gas-phase reaction MoO2Br2 + SiF(OH)(OSiH3)2 → MoO(OSiF(OSiH3)2)(OH)Br2, second reactant: a molecular model of a silanol beside a fluoride; surface modeled: silica; transition-state theory with Eckart tunneling on PBE0-D3(BJ)//ωB97X-D3(BJ) (remark: not checked against measurements); decadic logarithm of the reaction rate constant in cm³ per molecule per second at 100 °C in the high-pressure limit: -25.1; decadic logarithm of the reaction rate constant in cm³ per molecule per second at 200 °C in the high-pressure limit: -23.6; decadic logarithm of the reaction rate constant in cm³ per molecule per second at 300 °C in the high-pressure limit: -22.6; decadic logarithm of the reaction rate constant in cm³ per molecule per second at 400 °C in the high-pressure limit: -21.8
clean Ge(111)-2×2 with adatoms, reaction SiH2Cl2(g) → SiH2Cl* + Cl* (dissociative adsorption; SiH2Cl goes to the Ge rest atom and Cl to the Ge adatom) at an adatom and the nearest rest atom (bare Ge and bare Ge), 1.66 nm² cell; rev-vdW-DF2//r2SCAN+rVV10 (remark: r2SCAN+rVV10 missed its lab check on barriers); forward reaction barrier from the adsorbed state: 0.53 eV; apparent activation energy (TS relative to the separated reactants): 0.17 eV; reverse barrier: 0.94 eV; overall activation energy, largest rise from any state to a later one: 0.53 eV